Simulation summary

formula; space group; system; theory; result
PbZnBeSiAs4; I-4; -; PBEsol; density of states within about 0.2 eV of the Fermi level 0.041 states/eV per atom
Sn2HgSe2Te; P3m1; lattice parameters set to PbSn2Se2Te values; rev-vdW-DF2; density of states within about 0.2 eV of the Fermi level 0.170 states/eV per atom
Sc2SiSe; R-3m; -; PBEsol; "density of states within about 0.2 eV of the Fermi level 0.284 states/eV per atom; mean Fermi velocity 4.779 10⁵ m/s; Drude plasma energy (mean over directions) 3.020 eV; Drude plasma energy (in the basal plane) 3.249 eV; Drude plasma energy (along c) 2.501 eV; resistivity times mean free path, ρλ (mean over directions) 29.06 10⁻¹⁶ Ω m²"
Au5InAl4; P4/mmm; -; r²SCAN+SOC; density of states within about 0.2 eV of the Fermi level 0.303 states/eV per atom
AlLu2Si2; Immm; -; PBEsol; density of states within about 0.2 eV of the Fermi level 0.448 states/eV per atom
Sc2GeS; R-3m; -; MS-B86bl; "density of states within about 0.2 eV of the Fermi level 0.257 states/eV per atom; mean Fermi velocity 4.895 10⁵ m/s"
W5V3; Im-3m; -; LDA; density of states within about 0.2 eV of the Fermi level 0.539 states/eV per atom
Ti2O; Cmcm; -; PBEsol; "density of states within about 0.2 eV of the Fermi level 0.444 states/eV per atom; Drude plasma energy (mean over directions) 3.471 eV; resistivity times mean free path, ρλ (mean over directions) 15.95 10⁻¹⁶ Ω m²"
La2MgY; Fm-3m; -; HSE06; "density of states within about 0.2 eV of the Fermi level 0.999 states/eV per atom; mean Fermi velocity 3.785 10⁵ m/s; shear modulus (Hill average) 14.63 GPa; Young's modulus (Hill average) 38.32 GPa; elastic constant C11 37.72 GPa; elastic constant C12 31.39 GPa"
CdZnAg2; I-4m2; lattice parameters set to Ag2ZnIn values; optB88-vdW; "density of states within about 0.2 eV of the Fermi level 0.292 states/eV per atom; mean Fermi velocity 12.93 10⁵ m/s"
Cu2CaSr; Amm2; -; r2SCAN; "density of states within about 0.2 eV of the Fermi level 0.543 states/eV per atom; mean Fermi velocity 5.207 10⁵ m/s; Drude plasma energy (mean over directions) 4.441 eV; resistivity times mean free path, ρλ (mean over directions) 15.80 10⁻¹⁶ Ω m²"
Ru2HfZr; P4/mmm; -; optB88-vdW; "density of states within about 0.2 eV of the Fermi level 0.291 states/eV per atom; mean Fermi velocity 4.987 10⁵ m/s"